Relaxed structures from a DFT study of a Ga vacancy near the interface of pseudomorphic Al0.25Ga0.75N on GaN(0001)

They can include metastable forms and reference structures, such as a clean host or a free molecule. Learned potentials proposed many of the starting structures, and made any amorphous part.

A periodic cell (Al40Ga279N320, charge +3), relaxed in HSE06:
639
Lattice="12.7344 11.0283 0 -12.7344 11.0283 0 0 0 25.7721" pbc="T T T"
N 1.756 4.101 0.224
N 0.004 1.776 0.71
N -4.757 4.59 0.698
N -1.566 4.601 0.678
N 4.831 4.605 0.742
N -6.356 7.338 0.659
N -3.173 7.352 0.699
N -0.012 7.371 0.655
N 3.214 7.369 0.7
N 6.372 7.357 0.669
N -11.135 10.081 0.707
N -7.947 10.074 0.707
N -4.773 10.104 0.708
N -1.609 10.123 0.704
N 1.599 10.111 0.703
N 4.796 10.124 0.705
N 7.971 10.11 0.706
N 11.143 10.094 0.703
N -9.508 12.778 0.691
N -6.358 12.86 0.72
N -3.185 12.871 0.664
N 0.002 12.869 0.705
N 3.191 12.867 0.661
N 6.381 12.873 0.704
N 9.565 12.863 0.662
N -4.764 15.624 0.709
N -1.585 15.62 0.706
N 1.595 15.618 0.705
N 4.788 15.616 0.704
N -3.182 18.378 0.707
N 0.002 18.371 0.662
N 3.19 18.367 0.706
Ga -0.019 3.617 1.252
Ga 3.352 3.57 1.336
Ga -4.776 6.434 1.339
Ga -6.351 9.163 1.342
Ga 3.214 9.246 1.344
Ga 6.378 9.19 1.339
Ga -0.018 9.252 1.333
Ga -4.754 11.944 1.343
Ga 7.958 11.943 1.339
Ga -1.597 11.968 1.337
Ga 1.601 11.963 1.331
Ga 4.779 11.964 1.335
Ga -3.171 14.7 1.339
Ga 0.005 14.704 1.347
Ga 3.187 14.698 1.334
Ga -4.774 17.464 1.341
Ga -1.586 17.455 1.337
Ga 1.59 17.452 1.337
Ga 4.787 17.453 1.337
Ga 0.001 20.187 1.346
Ga -3.201 3.646 1.355
Ga -1.581 6.473 1.361
Ga 4.804 6.452 1.361
Ga 1.598 6.775 1.404
Ga -9.535 9.16 1.359
Ga -3.185 9.199 1.354
Ga 9.545 9.174 1.355
Ga -11.097 11.891 1.383
Ga -7.907 11.889 1.365
Ga 11.103 11.907 1.368
Ga -6.313 14.692 1.371
Ga 6.369 14.702 1.351
N 0.037 3.683 3.189
N 3.192 3.668 3.249
N -3.163 3.672 3.285
N -4.766 6.429 3.286
N -1.581 6.432 3.288
N 1.598 6.436 3.263
N 4.786 6.436 3.302
N -9.543 9.184 3.302
N -6.358 9.18 3.293
N -3.176 9.185 3.299
N 0.006 9.188 3.284
N 3.19 9.192 3.292
N 6.375 9.19 3.292
N 9.558 9.191 3.3
N -11.13 11.937 3.303
N -7.945 11.936 3.305
N -4.764 11.943 3.295
N -1.588 11.948 3.29
N 1.6 11.949 3.286
N 7.971 11.95 3.288
N 11.15 11.947 3.296
N 4.782 11.951 3.288
N -6.356 14.697 3.31
N -3.178 14.701 3.292
N 0.006 14.704 3.297
N 3.192 14.702 3.288
N 6.382 14.705 3.296
N -4.772 17.461 3.293
N -1.586 17.461 3.29
N 1.595 17.46 3.29
N 4.786 17.459 3.289
N 0.005 20.213 3.292
Ga 0.013 1.836 3.919
Ga -4.768 4.596 3.938
Ga -1.572 4.592 3.914
Ga 1.61 4.588 3.906
Ga 4.795 4.598 3.937
Ga -6.362 7.345 3.94
Ga -3.186 7.353 3.941
Ga 6.385 7.358 3.946
Ga -11.137 10.088 3.95
Ga -7.948 10.094 3.948
Ga -4.77 10.106 3.94
Ga -1.59 10.116 3.938
Ga 1.598 10.118 3.934
Ga 4.788 10.117 3.936
Ga 7.966 10.11 3.938
Ga 11.15 10.098 3.946
Ga -9.533 12.851 3.945
Ga -6.35 12.858 3.949
Ga -3.176 12.867 3.941
Ga 0.006 12.867 3.933
Ga 3.189 12.868 3.935
Ga 6.374 12.866 3.936
Ga 9.553 12.861 3.947
Ga -4.761 15.625 3.943
Ga -1.585 15.621 3.935
Ga 1.599 15.62 3.933
Ga 4.781 15.621 3.934
Ga -3.176 18.376 3.938
Ga 0.005 18.371 3.94
Ga 3.19 18.369 3.937
Ga -0.011 7.367 3.952
Ga 3.216 7.366 3.95
N 1.599 4.595 5.849
N 0.008 1.847 5.864
N -4.763 4.593 5.884
N -1.574 4.59 5.86
N 4.777 4.593 5.881
N -6.36 7.348 5.888
N -3.175 7.347 5.885
N 0.008 7.35 5.884
N 3.187 7.351 5.885
N 6.372 7.352 5.891
N -11.138 10.108 5.892
N -7.954 10.105 5.893
N -4.77 10.106 5.889
N -1.586 10.107 5.886
N 1.596 10.108 5.883
N 4.78 10.109 5.885
N 7.965 10.11 5.887
N 11.15 10.111 5.89
N -9.544 12.868 5.883
N -6.362 12.863 5.894
N -3.179 12.865 5.89
N 0.005 12.865 5.884
N 3.189 12.865 5.885
N 6.375 12.865 5.885
N 9.559 12.866 5.887
N -4.771 15.624 5.891
N -1.588 15.623 5.886
N 1.598 15.622 5.885
N 4.783 15.621 5.884
N -3.179 18.381 5.888
N 0.005 18.38 5.889
N 3.189 18.378 5.887
Ga -3.173 3.676 6.525
Ga 0.011 3.677 6.525
Ga 3.189 3.676 6.527
Ga -4.77 6.431 6.531
Ga -1.587 6.428 6.526
Ga 1.598 6.43 6.527
Ga 4.783 6.432 6.531
Ga -9.545 9.185 6.535
Ga -6.36 9.186 6.533
Ga -3.178 9.189 6.531
Ga 0.005 9.195 6.531
Ga 3.188 9.195 6.531
Ga 6.372 9.192 6.531
Ga 9.555 9.19 6.532
Ga -11.138 11.947 6.526
Ga -7.951 11.943 6.534
Ga -4.768 11.944 6.533
Ga -1.586 11.948 6.528
Ga 1.596 11.949 6.526
Ga 4.78 11.948 6.527
Ga 7.963 11.946 6.532
Ga 11.151 11.948 6.527
Ga -6.36 14.702 6.532
Ga -3.178 14.704 6.531
Ga 0.005 14.704 6.527
Ga 3.189 14.704 6.526
Ga 6.374 14.703 6.528
Ga -4.768 17.461 6.533
Ga -1.588 17.459 6.53
Ga 1.597 17.458 6.529
Ga 4.78 17.458 6.529
Ga 0.004 20.214 6.535
N -3.175 3.678 8.475
N 0.006 3.677 8.474
N 3.183 3.677 8.475
N -4.771 6.432 8.48
N -1.587 6.429 8.474
N 1.594 6.429 8.473
N 4.777 6.432 8.479
N -9.549 9.19 8.486
N -6.365 9.19 8.482
N -3.18 9.188 8.482
N 0.003 9.187 8.479
N 3.186 9.188 8.481
N 6.37 9.191 8.48
N 9.554 9.191 8.484
N -11.141 11.949 8.476
N -7.959 11.948 8.482
N -4.774 11.946 8.482
N -1.589 11.946 8.479
N 1.594 11.946 8.477
N 4.779 11.947 8.478
N 7.964 11.948 8.481
N 11.15 11.95 8.476
N -6.367 14.705 8.483
N -3.182 14.704 8.481
N 0.002 14.704 8.48
N 3.187 14.704 8.477
N 6.373 14.704 8.48
N -4.773 17.462 8.482
N -1.59 17.461 8.48
N 1.594 17.461 8.48
N 4.778 17.461 8.479
N 0.003 20.219 8.483
Ga 0.004 1.838 9.123
Ga -4.77 4.594 9.119
Ga -1.588 4.595 9.122
Ga 1.596 4.595 9.125
Ga 4.776 4.595 9.122
Ga -3.18 7.349 9.12
Ga -6.365 7.351 9.118
Ga 0.003 7.35 9.117
Ga 3.186 7.35 9.12
Ga 6.37 7.353 9.118
Ga -11.142 10.111 9.122
Ga -7.956 10.109 9.122
Ga -4.774 10.109 9.122
Ga -1.588 10.11 9.12
Ga 1.593 10.111 9.119
Ga 4.779 10.111 9.119
Ga 7.961 10.11 9.121
Ga 11.146 10.111 9.122
Ga -9.55 12.867 9.12
Ga -6.365 12.865 9.122
Ga -3.181 12.866 9.118
Ga 0.002 12.865 9.118
Ga 3.186 12.866 9.115
Ga 6.37 12.865 9.119
Ga 9.556 12.867 9.118
Ga -4.772 15.624 9.121
Ga -1.591 15.623 9.12
Ga 1.595 15.623 9.118
Ga 4.777 15.623 9.118
Ga -3.181 18.379 9.122
Ga 0.002 18.379 9.118
Ga 3.185 18.377 9.121
N 0.001 1.838 11.078
N -4.77 4.595 11.074
N -1.591 4.595 11.077
N 1.593 4.596 11.079
N 4.77 4.596 11.076
N -3.181 7.348 11.074
N 0 7.35 11.07
N 3.181 7.348 11.074
N -6.367 7.352 11.069
N 6.366 7.352 11.069
N -11.145 10.114 11.077
N -7.957 10.112 11.076
N -4.778 10.111 11.075
N -1.59 10.111 11.073
N 1.589 10.11 11.072
N 4.777 10.11 11.073
N 7.956 10.111 11.075
N 11.145 10.114 11.077
N -9.553 12.868 11.073
N -6.369 12.864 11.075
N -3.185 12.867 11.07
N -0.001 12.864 11.072
N 3.184 12.866 11.066
N 6.368 12.863 11.073
N 9.553 12.868 11.072
N -4.775 15.625 11.075
N -1.595 15.625 11.074
N 1.594 15.625 11.072
N 4.774 15.625 11.072
N -3.185 18.378 11.076
N -0.001 18.381 11.07
N 3.183 18.379 11.075
Ga -3.182 3.675 11.716
Ga 0 3.676 11.71
Ga 3.182 3.675 11.72
Ga -4.778 6.435 11.71
Ga -1.59 6.433 11.716
Ga 1.59 6.434 11.717
Ga 4.777 6.435 11.712
Ga -9.551 9.19 11.701
Ga -6.368 9.188 11.713
Ga -3.184 9.191 11.699
Ga 0 9.19 11.71
Ga 3.183 9.191 11.699
Ga 6.366 9.188 11.712
Ga 9.55 9.19 11.701
Ga -11.142 11.95 11.719
Ga -7.961 11.949 11.714
Ga -4.774 11.95 11.713
Ga -1.594 11.95 11.711
Ga 1.593 11.95 11.71
Ga 4.772 11.949 11.71
Ga 7.96 11.948 11.711
Ga 11.142 11.95 11.717
Ga -6.368 14.704 11.703
Ga -3.185 14.703 11.713
Ga -0.001 14.705 11.699
Ga 3.183 14.702 11.709
Ga 6.366 14.704 11.698
Ga -4.779 17.462 11.714
Ga -1.591 17.462 11.713
Ga 1.589 17.462 11.711
Ga 4.777 17.462 11.711
Ga 0 20.216 11.712
N -3.187 9.193 13.647
N 3.181 9.191 13.647
N 9.547 9.19 13.65
N -0.004 14.705 13.647
N 6.364 14.705 13.646
N -3.183 3.644 13.681
N 3.177 3.644 13.685
N -0.003 3.677 13.664
N -1.565 6.448 13.68
N 1.559 6.448 13.682
N -4.81 6.452 13.671
N 4.803 6.451 13.673
N -9.554 9.192 13.651
N -6.372 9.158 13.674
N -0.003 9.157 13.669
N 6.364 9.155 13.673
N -11.119 11.968 13.685
N -7.993 11.967 13.676
N -4.751 11.968 13.674
N -1.626 11.967 13.671
N 1.618 11.966 13.669
N 4.742 11.965 13.67
N 7.986 11.965 13.672
N 11.114 11.967 13.684
N -6.372 14.705 13.652
N -3.189 14.671 13.673
N 3.18 14.67 13.67
N -4.81 17.479 13.675
N -1.566 17.479 13.673
N 1.558 17.479 13.672
N 4.802 17.48 13.671
N -0.003 20.184 13.674
Ga -0.003 1.844 14.303
Ga -4.784 4.597 14.281
Ga -1.591 4.594 14.299
Ga 1.585 4.595 14.302
Ga 4.776 4.598 14.288
Al -6.373 7.354 14.27
Ga -3.191 7.359 14.281
Al -0.003 7.358 14.269
Ga 3.185 7.357 14.285
Al 6.364 7.352 14.275
Ga -11.145 10.106 14.286
Ga -7.964 10.11 14.288
Ga -4.778 10.112 14.285
Ga -1.597 10.112 14.283
Ga 1.59 10.111 14.283
Ga 4.771 10.11 14.284
Ga 7.956 10.107 14.285
Ga 11.137 10.104 14.284
Al -9.552 12.867 14.276
Ga -6.371 12.871 14.291
Al -3.188 12.869 14.273
Ga -0.004 12.87 14.284
Al 3.179 12.867 14.27
Ga 6.362 12.868 14.283
Al 9.545 12.865 14.271
Ga -4.781 15.623 14.29
Ga -1.595 15.622 14.286
Ga 1.586 15.622 14.284
Ga 4.771 15.623 14.282
Ga -3.188 18.38 14.286
Al -0.004 18.378 14.272
Ga 3.179 18.381 14.284
N -4.816 4.581 16.242
N 4.8 4.58 16.249
N -6.375 7.355 16.168
N -3.194 7.394 16.241
N -0.006 7.361 16.166
N 3.184 7.391 16.244
N 6.359 7.351 16.174
N -11.118 10.09 16.249
N -7.996 10.096 16.249
N -4.754 10.097 16.244
N -1.629 10.097 16.241
N 1.618 10.095 16.24
N 4.741 10.094 16.243
N 7.982 10.09 16.245
N 11.106 10.087 16.246
N -9.554 12.867 16.177
N -3.191 12.87 16.17
N -0.006 12.903 16.242
N 3.178 12.868 16.166
N 6.361 12.902 16.242
N 9.542 12.864 16.17
N -1.57 15.606 16.245
N 1.554 15.606 16.242
N 4.798 15.607 16.241
N -3.192 18.413 16.246
N -0.007 18.379 16.17
N 3.177 18.415 16.244
N -0.004 1.88 16.284
N -1.562 4.577 16.277
N 1.551 4.577 16.279
N -6.376 12.906 16.253
N -4.816 15.606 16.25
Ga -3.205 3.665 16.827
Ga 3.19 3.667 16.839
Ga -4.792 6.442 16.837
Ga -1.594 6.458 16.826
Ga 1.582 6.457 16.83
Al -9.554 9.186 16.838
Ga -6.373 9.185 16.841
Al -3.191 9.2 16.834
Ga -0.006 9.196 16.838
Al 3.179 9.197 16.837
Ga 6.358 9.181 16.843
Al 9.54 9.184 16.838
Ga -11.128 11.943 16.838
Ga 7.952 11.947 16.839
Ga 11.118 11.941 16.83
Ga -4.774 11.957 16.843
Ga -1.605 11.957 16.841
Ga 1.593 11.955 16.841
Ga 4.76 11.953 16.84
Ga -3.191 14.699 16.845
Al -0.007 14.705 16.838
Ga 3.175 14.696 16.839
Al 6.355 14.705 16.834
Ga -4.79 17.464 16.847
Ga -1.592 17.463 16.842
Ga 1.579 17.463 16.84
Ga 4.776 17.465 16.839
Ga -0.006 20.204 16.84
Al -0.005 3.68 16.88
Ga 4.777 6.438 16.851
Ga -7.968 11.952 16.851
Al -6.375 14.708 16.85
N -9.553 9.185 18.736
N -3.194 9.204 18.731
N 3.177 9.2 18.732
N 9.538 9.184 18.735
N -0.01 14.707 18.733
N 6.354 14.704 18.731
N -3.213 3.634 18.796
N 3.188 3.637 18.809
N 4.796 6.445 18.818
N -4.817 6.456 18.801
N -1.575 6.478 18.792
N 1.555 6.481 18.791
N -6.375 9.157 18.804
N -0.008 9.166 18.797
N 6.356 9.15 18.805
N -11.1 11.953 18.812
N -8.004 11.971 18.821
N -4.755 11.974 18.806
N -1.634 11.974 18.801
N 1.616 11.971 18.801
N 4.735 11.969 18.801
N 7.981 11.963 18.803
N 11.089 11.951 18.801
N -6.385 14.71 18.754
N -3.198 14.672 18.807
N 3.174 14.668 18.8
N -4.821 17.478 18.809
N -1.569 17.479 18.804
N 1.552 17.479 18.802
N 4.802 17.479 18.801
N -0.007 20.178 18.806
N -0.009 3.681 18.86
Ga -0.008 1.766 19.342
Ga -1.669 4.641 19.335
Ga -4.813 4.599 19.393
Ga 4.775 4.594 19.433
Ga 1.649 4.652 19.355
Al -6.38 7.356 19.397
Ga -3.206 7.385 19.393
Al -0.007 7.375 19.396
Ga 3.184 7.383 19.412
Al 6.357 7.352 19.409
Ga -11.136 10.081 19.398
Ga -7.971 10.104 19.401
Ga -4.78 10.116 19.399
Ga -1.605 10.118 19.399
Ga 1.592 10.115 19.403
Ga 4.761 10.111 19.402
Ga 7.952 10.1 19.399
Ga 11.12 10.081 19.397
Al -9.552 12.873 19.421
Ga -6.373 12.878 19.41
Al -3.192 12.872 19.402
Ga -0.008 12.878 19.401
Al 3.175 12.868 19.4
Ga 6.354 12.873 19.397
Al 9.531 12.86 19.393
Ga -4.792 15.621 19.412
Ga -1.595 15.618 19.402
Ga 1.575 15.617 19.4
Ga 4.767 15.619 19.397
Ga -3.195 18.379 19.402
Al -0.009 18.371 19.399
Ga 3.177 18.378 19.398
Al -0.012 3.689 21.348
N -1.597 4.598 21.349
N 6.351 7.348 21.304
N -6.377 7.355 21.292
N -0.019 7.366 21.279
N -9.571 12.891 21.339
N -3.198 12.872 21.295
N 3.178 12.868 21.293
N 9.547 12.868 21.294
N -0.009 18.374 21.294
N -0.006 1.855 21.363
N -4.817 4.581 21.362
N 1.554 4.613 21.351
N 4.746 4.564 21.428
N -3.199 7.402 21.359
N 3.177 7.4 21.36
N -11.117 10.082 21.367
N -8.002 10.095 21.367
N -4.757 10.101 21.362
N -1.635 10.102 21.36
N 1.616 10.096 21.365
N 4.739 10.097 21.362
N 7.984 10.09 21.363
N 11.103 10.086 21.366
N -6.383 12.91 21.375
N -0.008 12.907 21.362
N 6.365 12.905 21.361
N -4.839 15.603 21.378
N -1.575 15.603 21.365
N 1.55 15.603 21.362
N 4.8 15.604 21.36
N -3.196 18.412 21.366
N 3.177 18.412 21.361
Ga -3.208 3.665 21.933
Ga -1.591 6.475 21.93
Ga -11.133 11.927 21.945
Ga 11.115 11.938 21.937
Ga 3.102 3.688 22.008
Ga -4.794 6.446 21.952
Ga 1.566 6.483 22.031
Ga 4.759 6.45 21.977
Al -9.549 9.176 21.958
Ga -6.371 9.184 21.958
Al -3.194 9.211 21.954
Ga -0.01 9.198 21.966
Al 3.177 9.2 21.971
Ga 6.354 9.182 21.962
Al 9.535 9.18 21.958
Ga -7.965 11.95 21.962
Ga 7.95 11.945 21.959
Ga -4.776 11.96 21.964
Ga -1.608 11.964 21.961
Ga 1.591 11.957 21.963
Ga 4.759 11.954 21.961
Al -6.397 14.705 21.985
Ga -3.201 14.699 21.964
Al -0.011 14.705 21.964
Ga 3.173 14.695 21.96
Al 6.352 14.702 21.954
Ga -4.799 17.464 21.968
Ga -1.597 17.459 21.963
Ga 1.578 17.458 21.961
Ga 4.776 17.46 21.959
Ga -0.009 20.193 21.956
N -3.174 3.635 23.908
N -4.806 6.455 23.919
N -1.568 6.493 23.901
N 4.792 6.458 23.941
N 1.542 6.586 23.898
N -6.364 9.147 23.92
N -9.535 9.167 23.857
N -3.196 9.22 23.853
N -0.032 9.192 23.927
N 3.199 9.224 23.865
N 6.366 9.156 23.924
N 9.536 9.181 23.856
N -11.091 11.914 23.919
N -7.992 11.959 23.926
N -4.754 11.979 23.927
N -1.639 11.99 23.921
N 1.622 11.978 23.923
N 4.748 11.981 23.921
N 8.006 11.972 23.922
N 11.111 11.965 23.91
N -6.424 14.705 23.885
N -3.207 14.672 23.924
N -0.01 14.709 23.86
N 3.179 14.666 23.92
N 6.363 14.7 23.853
N -4.827 17.48 23.929
N -1.569 17.478 23.923
N 1.555 17.477 23.922
N 4.815 17.472 23.919
N -0.007 20.165 23.922
N 3.018 3.636 24.129
Ga -4.838 4.605 24.524
Al -6.374 7.35 24.533
Ga -3.222 7.424 24.521
Al 0.038 7.38 24.503
Ga 3.135 7.364 24.488
Al 6.358 7.363 24.54
Ga -11.118 10.006 24.535
Ga 11.112 10.038 24.53
Ga -7.95 10.08 24.53
Ga -4.783 10.124 24.527
Ga -1.606 10.141 24.518
Ga 1.594 10.115 24.509
Ga 4.774 10.122 24.519
Ga 7.955 10.106 24.526
Ga -6.367 12.872 24.543
Al -3.192 12.878 24.536
Ga -0.004 12.877 24.522
Al 3.182 12.869 24.531
Ga 6.366 12.869 24.524
Al 9.546 12.86 24.545
Ga -4.795 15.624 24.529
Ga -1.598 15.616 24.525
Ga 1.581 15.614 24.524
Ga 4.767 15.615 24.524
Ga -3.196 18.368 24.527
Al -0.007 18.354 24.536
Ga 3.188 18.355 24.526
Ga 0.02 1.467 24.632
Ga 4.788 4.647 24.59
Ga -1.891 4.806 24.609
Al -9.534 12.744 24.593
N 1.79 3.901 24.757
